Formula & System & Method & Remark & Result \\
\hline
Ge(001) with an overlayer of GeO$_{2}$ & Ge atom (bonded to 3 O at 1.75 to 1.76 Å and 1 Ge at 2.47 Å; 1.4 Å from the defect's centre; 1.0 Å into the amorphous GeO2 from the interface) at an O vacancy (charge 0; 0.1 Å into the amorphous GeO2 from the interface) in a stack & PBEsol ΔSCF on HSE06 geometries & atoms' shifts narrowly missed their lab check; one small model of the interface & Ge 2p binding energy shift with respect to the same atom without the defect -0.65 eV; initial-state component of the Ge 2p CLS vs. the same atom in the defect-free cell -0.02 eV; contribution of final-state screening to the germanium 2p XPS shift compared with the same atom without the defect -0.63 eV \\
pseudomorphic Si$_{0.5}$Ge$_{0.5}$/Si(001) & Ge atom (bonded to 1 Si at 2.41 Å and 2 Ge at 2.45 to 2.52 Å; 2.1 Å from the defect's centre; 6.2 Å into the Si0.5Ge0.5 from the interface) at a Si vacancy (charge -1; spin moment 1 μB; 4.9 Å into the Si0.5Ge0.5 from the interface) in a stack & HSE06 ΔSCF & atoms' shifts narrowly missed their lab check; one small model of the interface; the mean of any spin-split line & Ge 2p core-level shift (CLS) from the mean binding energy inside the Si$_{0.5}$Ge$_{0.5}$ in the absence of the defect -0.75 eV \\
cubic Y$_{2}$O$_{3}$ & substitutional germanium impurity at the yttrium site complexed with a vacancy on the oxygen sublattice (GeY–VO), charge -3, on the Y site with 6 O at 2.25 to 2.33 Å, atom: Ge with 1 O at 1.94 Å and 2 Y at 2.81 to 2.88 Å, part of the defect & r²SCAN ΔSCF & such values missed their lab check & Ge 2p core-level shift with respect to Ge_Y in the +1 charge state -4.91 eV; initial-state term of ΔE$_{B}$(Ge 2p) (reference: Ge on the Y site, defect charge +1) -3.65 eV; final-state contribution to the Ge 2p core-level shift relative to Ge on the Y site in charge state +1 -1.26 eV \\
alpha-Al$_{2}$O$_{3}$ & substitutional carbon impurity at the aluminum site complexed with a substitutional germanium impurity at the aluminum site (CAl–GeAl), charge 0, atom: Ge with 6 O at 1.86 to 1.94 Å, part of the defect & HSE06 ΔSCF on r²SCAN geometries & such values missed their lab check & Ge 2p core-level shift with respect to Ge_Al in the +1 charge state -1.05 eV \\